Simulation summary

CdSbO2I (P2_1/m) by DFT (r2SCAN) => principal EFG component Vzz at the Cd site -7.65 ×10²¹ V/m², asymmetry parameter η of the Cd EFG tensor 0.62, principal EFG component Vzz at the Sb site -30.0 ×10²¹ V/m², asymmetry parameter η of the Sb EFG tensor 0.47, magnitude of CQ(Sb) 393 MHz, position of the highest-frequency peak in the antimony NQR spectrum 113 MHz
K2CuCoCl6 (P-1) by r2SCAN+U => cell volume per atom 23.3 Å³ per atom
SrCa8Rh2 (C2/m) by DFT (r2SCAN) => density 2.53 g/cm^3
NiAu2Sb6 (P-31m) by r2SCAN+rVV10 => spectral width of the hyperbolic regime 0.00 eV, average interband ε₂ between 800 and 2500 nm 63
Ni5Pt4Au (P4/mmm) by DFT (r2SCAN) => Pt-projected spin moment magnitude from a calculation with spin-orbit coupling 0.38 Bohr magnetons, net spin magnetic moment including spin–orbit interaction 5.65 μB per formula unit
Y2MgP (R-3m) by r2SCAN+rVV10 => absorptive part of the interband relative permittivity at 3 eV 10, absorptive part of the interband relative permittivity at 5 eV 5.6
LiNbO3-type PbZnO3 (R3c) by DFT (r2SCAN) => splitting of the top two valence bands 0.00 eV
Pt3ZnSi5 (C2/c) by DFT (r2SCAN) => unscreened Drude plasma energy 5.11 eV, minimum unscreened ħω_p over polarizations 4.76 eV, energy of the lowest-lying plasmon 19.95 eV, plasmonic quality factor −ε1/ε2 at 633 nm 0.35, solar absorptance of an opaque sample 40 %, visible transmittance T_vis at a film thickness of 10 nm 43 %